HSE06-D3(BJ)//r2SCAN+rVV10 predicts that (cyclopentadienyl)tris(dimethylamido)hafnium adsorbed on a full inhibitor layer of 1-octanethiol (bound by OctSH + OH* → C8H17S* + H2O; 4.2 per nm²) on a-HfO2 (6.7 OH/nm²) (surface cell area 1.19 nm²) (remark: not checked against measurements; one patch of a glass that a learned potential made) has a molecular adsorption energy (negative if bound) of -0.67 eV.
optB88-vdW//r2SCAN+rVV10 gives the reaction Ru(tmm)(CO)3 → Ru(tmm)(CO)2* + CO* (Ru(tmm)(CO)3 = tricarbonyl(trimethylenemethane)ruthenium) at a full inhibitor layer of pinacolborane (bound by HBpin → HBpin*; 2.2 per nm²), less one molecule per cell, on clean TiN(100) (surface cell area 1.78 nm²) (remark: not checked against measurements; its electronic state is in doubt; the inhibitors move aside, over an unknown barrier) a reaction energy (from the separated reactants to the adsorbed products) of -1.52 eV.